Task: estimate the mBJ result for Sr₃HfTiMnO₉ (space group P3m1).
Answer: net magnetization 0.20 μB/atom

Q: What does DFT (LDA) give for PtSn₂Ta₂S₁₀ (space group P3̄m1)?
A: The DOS within ~0.4 eV of E_F is 0.253 states/eV per atom.